DFT results

compound & space group & case & method & result \\
\hline
V2P3O10 & No. 11 & - & r²SCAN+U & maximum local moment m_max 1.86 μB; net magnetization 0.00 T; energy by which FM order is favored over the best competing order -4 meV per magnetic atom \\
RuZn6 & No. 225 & - & r²SCAN & volume 14.9 Å^3/atom \\
NaYSiO4 & No. 62 & (121) surface & r²SCAN & surface energy per unit area 1.24 J/m² \\
ordered MgTe0.8S0.2 & No. 119 & - & HSEsol & high-frequency dielectric constant ε_∞ 4.87; wavenumber of the lowest optical phonon at the Γ point 40 1/cm; ω_max(Γ) with LO–TO splitting 337 1/cm \\